transition-state theory on r2SCAN+rVV10 predicts that (cyclopentadienyl)trimethoxohafnium adsorbed on disordered RuO2 on Ru(0001) with an OH density of 3.8 nm⁻² (ruthenium native-oxide model) (1.57 nm² cell, gas at 10 Pa) (remark: not checked against measurements; includes a change of the surface's moments; includes a rearrangement of the surface; one patch of a glass that a learned potential made) has a log10 of the equilibrium fractional coverage by the intact molecule, ignoring reactions (250 °C) of 0.0.
transition-state theory on rev-vdW-DF2//r2SCAN+rVV10 predicts that tetrakis(dimethylamido)hafnium adsorbed on F-terminated amorphous HfO2 (6.7 F nm⁻²) (1.19 nm² cell, gas at 10 Pa) (remark: not checked against measurements; one patch of a glass that a learned potential made; the slab has a lower form) has a log10 of the equilibrium fractional coverage by the intact molecule, ignoring reactions (250 °C) of 0.0.
transition-state theory on r2SCAN+rVV10 gives H2 adsorbed on β-Si3N4(0001) with 6.0 OH and 6.0 NH per nm², carrying the product of O-H* + RuCp2 → O-Ru(C5H5)* + CpH (1.50 nm² cell, gas at 10 Pa) (remark: not checked against measurements; the slab has a lower form) a log10 of the equilibrium fractional coverage by the intact molecule, ignoring reactions (250 °C) of -5.5.
transition-state theory on rev-vdW-DF2//r2SCAN+rVV10 gives tris(methylcyclopentadienyl)yttrium adsorbed on a full inhibitor layer of aniline (bound by aniline → C6H6N* + ½ H2; 2.7 per nm²) on clean W(110) surface (1.48 nm² cell, gas at 10 Pa) (remark: not checked against measurements; with estimated vibrations) a log10 of the equilibrium fractional coverage by the intact molecule, ignoring reactions (250 °C) of -6.7.
transition-state theory on r2SCAN+rVV10 predicts that (1,3-cyclohexadiene)(methylcyclopentadienyl)iridium adsorbed on a full inhibitor layer of (dimethylamino)trimethylsilane (bound by SiMe3(NMe2) + H* → SiC3H9* + C2H7N; 2.8 per nm²) on amorphous SiO2 surface bearing 4.1 OH groups per nm² (1.45 nm² cell, gas at 10 Pa) (remark: not checked against measurements; one patch of a glass that a learned potential made; the slab has a lower form; with estimated vibrations) has a log10 of the equilibrium fractional coverage by the intact molecule, ignoring reactions (250 °C) of -9.2.
transition-state theory on r2SCAN+rVV10 gives MoO2Br2 adsorbed on bare TaN(100), cubic phase, distorted (1.54 nm² cell, gas at 10 Pa) (remark: not checked against measurements; the ideal slab's distortion is peculiar to this cell) a log10 of the equilibrium fractional coverage by the intact molecule, ignoring reactions (250 °C) of 0.0.
transition-state theory on HSE06-D3(BJ)//r2SCAN+rVV10 gives tricarbonyl(trimethylenemethane)ruthenium adsorbed on a full inhibitor layer of ethanol (bound by EtOH + OH* → C2H5O* + H2O; 5.7 per nm²) on wurtzite CoO(0001) with 5.7 bridging OH per nm² (a model of native cobalt oxide) (1.40 nm² cell, gas at 10 Pa) (remark: not checked against measurements; with estimated vibrations) a log10 of the equilibrium fractional coverage by the intact molecule, ignoring reactions (250 °C) of -10.9.
transition-state theory on r2SCAN+rVV10 predicts that tricarbonyl(trimethylenemethane)ruthenium adsorbed on a full inhibitor layer of aniline (bound by aniline + OH* → C6H6N* + H2O; 2.7 per nm²) on amorphous MoO3 with 4.1 × 10¹⁴ OH/cm² (model of Mo native oxide) (1.46 nm² cell, gas at 10 Pa) (remark: not checked against measurements; one patch of a glass that a learned potential made; with estimated vibrations) has a log10 of the equilibrium fractional coverage by the intact molecule, ignoring reactions (250 °C) of -7.0.
transition-state theory on optB88-vdW//r2SCAN+rVV10 gives (ethylcyclopentadienyl)(pyrrolyl)ruthenium adsorbed on a full inhibitor layer of aniline (bound by aniline → C6H6N* + ½ H2; 4.5 per nm²), less one molecule per cell, on clean TiN(100) (1.78 nm² cell, gas at 10 Pa) (remark: not checked against measurements; with estimated vibrations) a log10 of the equilibrium fractional coverage by the intact molecule, ignoring reactions (250 °C) of -7.5.
transition-state theory on HSE06-D3(BJ)//r2SCAN+rVV10 gives HfCl4 adsorbed on GaN(0001) with three OH and one H2O per four surface Ga atoms (1.05 nm² cell, gas at 10 Pa) (remark: not checked against measurements; includes a surface proton's move; the polar slab has an unscreened field; the slab has a lower form) a log10 of the equilibrium fractional coverage by the intact molecule, ignoring reactions (250 °C) of 0.0.
transition-state theory on rev-vdW-DF2//r2SCAN+rVV10 gives tetraisopropoxohafnium adsorbed on clean Pt(111) surface (1.67 nm² cell, gas at 10 Pa) (remark: this method missed its lab check on desorption; its electronic state is in doubt) a log10 of the equilibrium fractional coverage by the intact molecule, ignoring reactions (250 °C) of 0.0.
transition-state theory on rev-vdW-DF2//r2SCAN+rVV10 predicts that (1-ethyl-1,4-cyclohexadiene)(ethylbenzene)ruthenium adsorbed on a full inhibitor layer of pyridine (bound by pyridine → C5H4N* + ½ H2; 4.7 per nm²) on clean Cu(111) surface (1.48 nm² cell, gas at 10 Pa) (remark: not checked against measurements; with estimated vibrations) has a log10 of the equilibrium fractional coverage by the intact molecule, ignoring reactions (250 °C) of -10.3.
transition-state theory on rev-vdW-DF2//r2SCAN+rVV10 gives MoCl5 adsorbed on a full inhibitor layer of (dimethylamino)trimethylsilane (bound by SiMe3(NMe2) → SiC3H9* + C2H6N*; 1.1 per nm²) on Ru(0001) + (2×2)-O_hcp at θ = 1/4 (1.76 nm² cell, gas at 10 Pa) (remark: not checked against measurements; the inhibitors move aside, over an unknown barrier; with estimated vibrations) a log10 of the equilibrium fractional coverage by the intact molecule, ignoring reactions (400 °C) of 0.0.
transition-state theory on r2SCAN+rVV10 predicts that MoCl5 adsorbed on a full inhibitor layer of trimethoxy(propyl)silane (bound by Si(nPr)(OMe)3 + H* → SiC5H13O2* + CH4O; 2.3 per nm²), less one molecule per cell, on hydroxylated monoclinic ZrO2(-111) with 4.5 bridging OH nm⁻² (1.33 nm² cell, gas at 10 Pa) (remark: not checked against measurements; with estimated vibrations) has a log10 of the equilibrium fractional coverage by the intact molecule, ignoring reactions (400 °C) of -2.5.
transition-state theory on optB88-vdW//r2SCAN+rVV10 gives H2O adsorbed on a full inhibitor layer of ethanol (bound by EtOH → C2H5O* + ½ H2; 5.4 per nm²) on clean Co(0001) surface (1.47 nm² cell, gas at 10 Pa) (remark: r2SCAN+rVV10 missed its lab check on layers' densities and losses; includes a rearrangement of the surface) a log10 of the equilibrium fractional coverage by the intact molecule, ignoring reactions (250 °C) of -13.2.
transition-state theory on rev-vdW-DF2//r2SCAN+rVV10 gives tricarbonyl(trimethylenemethane)ruthenium adsorbed on a full inhibitor layer of butanethiol (bound by BuSH → C4H9S* + ½ H2; 5.0 per nm²) on Mo(110) surface covered by half a monolayer of oxygen on triply coordinated sites in a (2×1) pattern (1.82 nm² cell, gas at 10 Pa) (remark: not checked against measurements; with estimated vibrations) a log10 of the equilibrium fractional coverage by the intact molecule, ignoring reactions (250 °C) of -9.9.
transition-state theory on r2SCAN+rVV10 gives MoCl5 adsorbed on Ge(100)-(2×1) with two H per dimer, one on each dimer atom (1.28 nm² cell, gas at 10 Pa) (remark: not checked against measurements; an electron probably moves on adsorption) a log10 of the equilibrium fractional coverage by the intact molecule, ignoring reactions (250 °C) of -5.0.
transition-state theory on HSE06-D3(BJ)//r2SCAN+rVV10 gives H2 adsorbed on a full inhibitor layer of 2,2,6,6-tetramethyl-3,5-heptanedione (enol) (bound by Hthd + OH* → C11H19O2* + H2O; 1.8 per nm²) on amorphous Al2O3 surface bearing 7.2 OH groups per nm² (1.11 nm² cell, gas at 10 Pa) (remark: r2SCAN+rVV10 missed its lab check on layers' densities and losses; one patch of a glass that a learned potential made; the slab has a lower form) a log10 of the equilibrium fractional coverage by the intact molecule, ignoring reactions (250 °C) of -8.3.
transition-state theory on rev-vdW-DF2//r2SCAN+rVV10 predicts that MoO2Cl2 adsorbed on a full inhibitor layer of butylphosphonic acid (bound by BuPO3H2 + OH* → PC4H10O3* + H2O; 1.4 per nm²) on amorphous WO3 with an OH density of 4.1 nm⁻², as a model of native W oxide (1.46 nm² cell, gas at 10 Pa) (remark: not checked against measurements; one patch of a glass that a learned potential made; with estimated vibrations) has a log10 of the equilibrium fractional coverage by the intact molecule, ignoring reactions (400 °C) of -10.4.
transition-state theory on optB88-vdW//r2SCAN+rVV10 predicts that tetrakis(dimethylamido)hafnium adsorbed on a full inhibitor layer of butanethiol (bound by BuSH + NH2* → C4H9S* + NH3; 3.4 per nm²) on dimerized Si(100)-(2×1) slab bearing one NH2 per dimer along one side of the row and one H per dimer along the other (1.18 nm² cell, gas at 10 Pa) (remark: not checked against measurements; with estimated vibrations) has a log10 of the equilibrium fractional coverage by the intact molecule, ignoring reactions (250 °C) of -7.2.
transition-state theory on optB88-vdW//r2SCAN+rVV10 gives MoO2Cl2 adsorbed on a full inhibitor layer of butanethiol (bound by BuSH → C4H9S* + ½ H2; 6.5 per nm²) on clean NiAl(110) (0.92 nm² cell, gas at 10 Pa) (remark: not checked against measurements; with estimated vibrations) a log10 of the equilibrium fractional coverage by the intact molecule, ignoring reactions (400 °C) of -8.2.